formula  space group  system  functional  cell volume per atom [Å3/atom]
Sb8Se3Te  P3m1  -1.2% biaxial strain in the (0001) plane  r2SCAN meta-GGA  29.7
Pd3Au3Sn2  Pmm2, no. 25  at 8 GPa  r2SCAN meta-GGA  16.6
Ni2GaAs  Pmc2_1, no. 26  +2% biaxial strain in the (001) plane  MACE-MPA-0 (machine-learned potential)  14.1
InGa3Se3S  P3m1  -1% biaxial strain in the (0001) plane  vdW-DF-cx  24.7
TiNiSi4  Amm2, no. 38  at 2 GPa  DFT (PBE)  13.3
Sr2SnZrO6  P4/mmm  -  MACE-MPA-0 (machine-learned potential)  14.3
SrZn2Si2  Imm2, no. 44  -  PET-MAD-S 1.6 (machine-learned potential)  19.0
SrBaTi2O6  Fm-3m, no. 225  -  DFT (PBEsol)  12.3